Simulation summary

zinc blende InAs, Cd replacing In (Cd(In)), q = -1, defect density 1×10²⁰ cm⁻³, without phonon-carrier scattering by r2SCAN + T-matrix and Boltzmann transport (remark: this method missed its lab check on dopants that give free carriers; the defect's scattering is probably a little low; the host's gap nearly or wholly closes in this functional) -> 300 K lattice thermal conductivity with phonon MFPs boundary-limited to 20 nm 3.05 W/(m K), 300 K lattice thermal conductivity with phonon MFPs boundary-limited to 100 nm 6.52 W/(m K), 300 K lattice thermal conductivity with phonon MFPs boundary-limited to 1000 nm 13.1 W/(m K)
C [Fd-3m], substitutional Zn dopant (Zn(C)), neutral charge state, spin magnetic moment 2 μB by PBEsol (partly with r2SCAN force constants) + T-matrix and Boltzmann transport (remark: the same calculation in r2SCAN missed its lab check; leaves out scattering by the defect's spin or reorientation; rough, as its spin state depends on the k-points) -> phononic thermal conductivity at 300 K with 1 × 10¹⁷ defects per cubic centimeter 2210 W/(m K), κ_lat(300 K) at a defect concentration of 1×10¹⁸ cm⁻³ 1880 W/(m K), phonon thermal conductivity at 300 K and a defect density of 1 × 10¹⁹ cm⁻³ 1080 W/(m K), κph (T = 300 K, N_def = 1 × 10²⁰ cm⁻³) 286 W/(m K)
wurtzite AlN, Pt replacing Al (Pt(Al)), orientation-averaged, defect charge +1, spin moment 2 μB, concentration 1·10²⁰ cm⁻³, neglecting scattering by free electrons and holes by PBEsol (partly with r2SCAN force constants) + T-matrix and Boltzmann transport (remark: the same calculation in r2SCAN missed its lab check on dopants that give free carriers; the defect's scattering is probably a little low; leaves out scattering by the defect's spin or reorientation) -> κ_lat at 300 K with the defect modeled as a pure force-constant perturbation 144 W/(m K)
rutile SnO2, Fe replacing Sn (Fe(Sn)), orientation-averaged, defect charge -1, spin moment 5 μB, concentration 1·10²⁰ cm⁻³, neglecting scattering by free electrons and holes by HSE06 (partly with r2SCAN force constants) + T-matrix and Boltzmann transport (remark: the same calculation in r2SCAN missed its lab check on dopants that give free carriers; leaves out scattering by the defect's spin or reorientation) -> lattice thermal conductivity at 300 K with defect scattering from the mass difference only 43.4 W/(m K)
B3 AlP, H interstitial defect (H(i)), defects of charge -1, ignoring scattering from mobile carriers by r2SCAN + T-matrix and Boltzmann transport (remark: this method missed its lab check on dopants that give free carriers; the defect's scattering is probably a little low) -> phononic thermal conductivity at 300 K with 1 × 10¹⁷ defects per cubic centimeter 105 W/(m K), κ_lat(300 K) at a defect concentration of 1×10¹⁸ cm⁻³ 102 W/(m K), phonon thermal conductivity at 300 K and a defect density of 1 × 10¹⁹ cm⁻³ 85.2 W/(m K), κph (T = 300 K, N_def = 1 × 10²⁰ cm⁻³) 48.6 W/(m K), lattice thermal conductivity at 300 K for a defect concentration of 1 × 10²¹ cm⁻³ 17.8 W/(m K)
GaInZnO4 [R3m], Zr replacing In (Zr(In)), ordered model, q = +1, n_def = 1×10²⁰ cm⁻³, without phonon-carrier scattering by PBEsol (partly with r2SCAN force constants) + T-matrix and Boltzmann transport (remark: the same calculation in r2SCAN missed its lab check on dopants that give free carriers; the defect's scattering is probably a little low; the change in the bonds probably reaches beyond the atoms calculated; the real, disordered material conducts heat much less well) -> lattice contribution to the thermal conductivity in the c direction at 300 K 16.2 W/(m K)
α-Ga2O3, Zn replacing Ga (Zn(Ga)), 1 × 10^20 defects per cm^3, each with charge +1 and 2 unpaired electrons, no phonon scattering by free carriers by r2SCAN + T-matrix and Boltzmann transport (remark: this method missed its lab check on dopants that give free carriers; the defect's scattering is probably a little low; leaves out scattering by the defect's spin or reorientation; the change in the bonds probably reaches beyond the atoms calculated; sensitive to a small gap between the defect's levels) -> κ_lat perpendicular to c at 300 K 15.0 W/(m K), lattice contribution to the thermal conductivity in the c direction at 300 K 15.7 W/(m K)
zinc blende ZnSe [F-43m], Si replacing Zn (Si(Zn)), defects of charge +2, ignoring scattering from mobile carriers by HSE06 (partly with r2SCAN force constants) + T-matrix and Boltzmann transport (remark: the same calculation in r2SCAN missed its lab check on dopants that give free carriers; the defect's scattering is probably a little low) -> phononic thermal conductivity at 300 K with 1 × 10¹⁷ defects per cubic centimeter 17.5 W/(m K), κ_lat(300 K) at a defect concentration of 1×10¹⁸ cm⁻³ 17.4 W/(m K), phonon thermal conductivity at 300 K and a defect density of 1 × 10¹⁹ cm⁻³ 16.7 W/(m K), κph (T = 300 K, N_def = 1 × 10²⁰ cm⁻³) 12.7 W/(m K), lattice thermal conductivity at 300 K for a defect concentration of 1 × 10²¹ cm⁻³ 6.67 W/(m K)